Calculated properties

crystal & system & method & remark & result \\
\hline
amorphous In-Ga-O with In:Ga = 2:1 & Ga atom (neighbours O at 1.84, 1.85 and 1.87 Å; nearest metal Ga at 3.07 Å; 1.89 Å from the defect) with the most spin in its sphere at an O vacancy (charge +1; the missing O was bonded to 2 In and 2 Ga; nearest metals Ga at 1.8 Å, Ga at 1.9 Å, In at 2.6 Å, In at 2.9 Å and Ga at 3.4 Å) & HSE06 on r2SCAN geometries & not checked against measurements; a learned potential made the glass; this method's Ga and In couplings were 30 to 70% too small in two measured radicals; the isotropic part lacks core polarization; this form is never the stable one in HSE06 & Fermi contact term of the ⁶⁹Ga nucleus 1599 MHz; principal hyperfine parameter Aii(⁶⁹Ga), smallest by absolute value 1532 MHz; principal value of A(⁶⁹Ga) with the second-largest magnitude 1535 MHz; ⁶⁹Ga hyperfine coupling Azz (largest-magnitude principal value) 1731 MHz \\
gaseous MoF5(NH2) & name: amidopentafluoromolybdenum & binary-encounter-Bethe (BEB) theory on Hartree-Fock orbitals with an ωB97M-V threshold & not checked against measurements; Hartree-Fock's electronic state may differ from DFT's & σ_ion (total, electron impact, 100 eV) 9.96 Å²; σ_ion (total, electron impact, 200 eV) 9.31 Å²; σ_ion (total, electron impact, 500 eV) 6.23 Å²; σ_ion (total, electron impact, 1000 eV) 3.99 Å² \\